DFT results

[LDA] monoclinic Mg2Zn2Se3S (space group No. 5) (remark: doubtful: it includes the strain energy of another functional's geometry): energy relative to the composition-weighted average of MgZnSe2 and MgZnS2 in their I-42d forms = 3.703 meV atom⁻¹